{"compound": "AlGa3O6", "space_group": "R3", "system": "+1.5% uniaxial strain along [0001]", "method": "PBEsol", "remark": "without LO-TO splitting", "highest-frequency Γ mode without LO–TO splitting [cm-1]": 678}